First-principles data

Task: estimate the PBEsol result for the neutral point defect v$_\text{O}$ (site 1 of 2) in tetragonal Sr$_{2}$MnAsO$_{6}$ (space group I4/m) (40 atoms per supercell).
Answer: net spin magnetic moment per cell 18 μ_B and largest atomic spin magnetic moment 3.666 μ_B

Task: estimate the r²SCAN result for the point defect Ni$_\text{Mn}$ in orthorhombic potassium manganese fluoride (space group Pnma) (on 1 of 8 sublattice sites) (remark: not the ground state).
Answer: net spin magnetic moment per cell 37 μ_B and largest atomic spin magnetic moment 4.424 μ_B

Q: What does N12 give for the neutral point defect F$_\text{i}$ in orthorhombic KNa$_{2}$P (space group Pmmn) (32 atoms per supercell) (remark: doubtful)?
A: The net spin magnetic moment per cell is 0.030 μ_B and the largest atomic spin magnetic moment is 0.028 μ_B.

Q: What does LDA give for the point defect Mo$_\text{Nb}$ in orthorhombic NbVO$_{5}$ (space group Pmn2$_{1}$) (25% Mo doping)?
A: The net spin magnetic moment per cell is 0.999 μ_B and the largest atomic spin magnetic moment is 0.715 μ_B.